{"formula": "low-density a-InGaZnO4 (ρ = 4.75 g/cm³)", "case": "O atom (bonded to 2 Ga and 1 Zn; to 1 In and 2 Ga without the defect; 3.38 Å from the defect) at an O vacancy (charge 0; the missing O was bonded to 1 In and 2 Zn; nearest metals In at 2.0 Å, Zn at 2.2 Å, Zn at 2.6 Å, Ga at 3.1 Å and Ga at 3.3 Å)", "xc": "DFT (r2SCAN)", "remark": "such values missed their lab check; a learned potential made the glass; includes a lasting rearrangement of the glass; the sign means little, as η is near 1", "¹⁷O quadrupole coupling constant (C_Q) [MHz]": 4.20, "asymmetry parameter of the nuclear quadrupole interaction": 0.95}